DFT results

1. K2CoCl4 in P21/c: r²SCAN+U+rVV10 largest spin moment within a sphere 2.58 μB, mean spin splitting in the top 1 eV of filled states 0.009 eV, mean spin splitting in the bottom 1 eV of empty states 0.004 eV, best other order less best altermagnet 0.0 meV per magnetic atom
2. C4H12CoO9 in Cc: r²SCAN+U+rVV10 energy above hull 81 meV/atom, density 2.02 g/cm³
3. Ta3S5 in P1: r2SCAN meta-GGA elastic constant (C45) -1.0 GPa, elastic constant (C46) -0.6 GPa, elastic constant (C56) 10.6 GPa
4. Zr6N in P-31m: r2SCAN meta-GGA interband ε2 (0.5 eV) 59, interband ε2 (0.75 eV) 54, interband ε2 (1 eV) 41, interband ε2 (1.25 eV) 34, interband ε2 (1.5 eV) 32, interband ε2 (2 eV) 24
5. Li2BaCu2P2 in R-3m: r2SCAN meta-GGA states at the Fermi level 0.15 per eV per atom
6. Sc8SiSe4S3 in R-3m: r2SCAN meta-GGA states at the Fermi level 0.45 per eV per atom
7. HfPdAuZn in F-43m: r2SCAN meta-GGA states at the Fermi level 0.49 per eV per atom
8. Cu3Te2 in P4mm: r2SCAN meta-GGA volume 19.6 Å³/atom
9. Ca2NiPoO6 in P21/c: r²SCAN+U largest spin moment within a sphere 1.67 μB, best other order less best altermagnet -1.8 meV per magnetic atom
10. CaIrO4 in Pc: r2SCAN meta-GGA hole mass (along c) 3.5 m_e, hole mass (normal to the bc plane) 8.2 m_e, hole mass (along b) 15 m_e
11. Ca2NpMoO6 in P21/c: r²SCAN+U magnetisation 0.44 T
12. Ni4PdPt4 in I4/mmm: r2SCAN meta-GGA interband ε2 (0.5 eV) 92, interband ε2 (0.75 eV) 52, interband ε2 (1 eV) 45, interband ε2 (1.25 eV) 40, interband ε2 (1.5 eV) 35, interband ε2 (2 eV) 22
13. Ca3Ni2Al7 in R-3m: r2SCAN meta-GGA colour CIELAB (L*) 77, colour CIELAB (a*) 2, colour CIELAB (b*) -2, colour CIELAB (C*) 2
14. BaLa2MgO5 in Immm: HSE06 hybrid DFT calculated least direct gap 4.27 eV, calculated band gap with spin-orbit coupling 4.02 eV
15. dibarium silicide (Ba2Si) in Pnma: r²SCAN + SOC valence spin splitting 0.00 meV, valence spin splitting coefficient α 0.00 eV Å, conduction spin splitting 0.00 meV, conduction spin splitting coefficient α 0.00 eV Å
16. C17H17ClO4 in P-1: r²SCAN+rVV10 electrons per atom (filled shells, C 2p) 2.7, band centre from the valence band top (filled shells, C 2p) -5.22 eV, electrons per atom (filled shells, H 1s) 0.6, band centre from the valence band top (filled shells, H 1s) -5.57 eV, electrons per atom (filled shells, O 2p) 4.4, band centre from the valence band top (filled shells, O 2p) -4.89 eV
17. NH4AlI4 in I41/a: r²SCAN+rVV10 mean Bader charge (N) -1.14 e, mean Bader charge (H) 0.48 e, mean Bader charge (Al) 2.20 e, mean Bader charge (I) -0.74 e
18. SrCaSn2O6 in Pmn21: r²SCAN + SOC valence spin splitting 0.00 meV, conduction spin splitting 0.00 meV
19. BaSrIn2Sn2 in P63/mmc: r2SCAN meta-GGA states at the Fermi level 0.29 per eV per atom
20. CaMgCu10 in Pmmm: r2SCAN meta-GGA interband ε2 (0.5 eV) 99, interband ε2 (0.75 eV) 33, interband ε2 (1 eV) 25, interband ε2 (1.25 eV) 27, interband ε2 (1.5 eV) 15, interband ε2 (2 eV) 9.6
21. Pa2OBr8 in Immm: r²SCAN + SOC valence spin splitting 0.00 meV, valence spin splitting coefficient α 0.00 eV Å, conduction spin splitting 0.00 meV, conduction spin splitting coefficient α 0.00 eV Å
22. Y3GeSe2 in Immm: r2SCAN meta-GGA volume 24.6 Å³/atom
23. YbAl2S4 in Cccm: r2SCAN meta-GGA energy above hull 1 meV/atom, cohesive energy 4.59 eV/atom, density 3.90 g/cm³, formation energy with spin-orbit coupling -1.574 eV/atom
24. Ca4NiCo3Si8O24 in P1: r²SCAN+U formation energy -2.88 eV/atom
25. Y2AuO2 in I4/mmm: r2SCAN meta-GGA states at the Fermi level 0.17 per eV per atom
26. CaV3O(PO4)3 in P21: r²SCAN+U shifted to the HSE06 gap calculated onset above band gap 0.56 eV, onset of direct absorption at 10 per μm 5.12 eV, direct absorption at 589 nm 0.00 per μm, efficiency of an ideal solar cell 0.5 μm thick by direct absorption 8.1 %
27. Rb2AgNbO4 in I-4: r2SCAN meta-GGA field gradient Vzz (Ag) 13.7 ×10²¹ V/m², field gradient's asymmetry (Ag) 0.00, field gradient Vzz (Nb) 0.63 ×10²¹ V/m², field gradient's asymmetry (Nb) 0.00, quadrupole coupling size (Nb) 4.85 MHz, highest NQR line (Nb) 0.808 MHz
28. Mg2In8Sn in P4/mmm: r2SCAN meta-GGA unscreened plasma energy of free electrons 7.24 eV, least unscreened plasma energy over polarisations 6.97 eV, lowest plasmon 11.42 eV, plasmonic quality −ε1/ε2 at 633 nm 1.8, sunlight absorbed by an opaque piece 13 %, daylight through a 10 nm film 14 %
29. CoMnO4 in C2/m: r²SCAN+U+rVV10 nearest neighbours (Co–O) 1.87 Å, nearest neighbours (Mn–O) 1.90 Å
30. Sc3Au5 in P-62m: r2SCAN meta-GGA wavelength (dip in reflectance) 680 nm, reflectance (dip in reflectance) 47 %
31. Hf3MnRh2 in P4/mmm: r2SCAN meta-GGA bulk modulus 186 GPa
32. In5As3S3 in Pmm2: r²SCAN+rVV10 gap slope with pressure 25.5 meV/GPa, calculated gap slope with log volume -0.93 eV, calculated least direct gap slope with log volume -0.97 eV, hydrostatic bulk modulus 36.3 GPa